First-principles data

formula  symmetry  system  theory  result
HoCuGe  #186  (101̄2) facet  RPBE  RPBE ΔE_ads(*H) -0.90 eV; RPBE ΔE_ads(*S) -2.82 eV; RPBE adsorption energy difference E_ads(H) − E_ads(S) 1.91 eV
LuCu₂Si₂  #139  (001) facet, slab: large  RPBE  RPBE ΔE_ads(*H) -0.229 eV
VMnP₂  #26  (011) facet  RPBE  RPBE ΔE_ads(*H) -0.216 eV; CO adsorption energy (RPBE) -0.97 eV; E_ads(H) − E_ads(CO) (RPBE) 0.75 eV
Bi₂AsTe  #166  (0001) facet  RPBE  RPBE ΔE_ads(*H) 0.61 eV